FeCo₃ (space group I4/mmm), point defect V_Fe⁰, 32 atoms/cell by PBEsol → density of states within about 0.4 eV of the Fermi level 1.201 states/eV per atom, spin polarisation near the Fermi level -45.69 %, net spin moment of the cell 56.5 μB, largest spin moment on one atom 2.584 μB
CaLa₂Ag₆ (space group P6/mmm), point defect V_Ag⁰, 27 atoms/cell by PBEsol → density of states within about 0.4 eV of the Fermi level 0.718 states/eV per atom
Zr₈ZnN₄ (space group P-1) by r²SCAN → density of states within about 0.4 eV of the Fermi level 0.541 states/eV per atom
CsCl-type ruthenium monosilicide, point defect Zn_Ru, substituted fraction x = 1/16 by PBEsol → density of states within about 0.4 eV of the Fermi level 0.226 states/eV per atom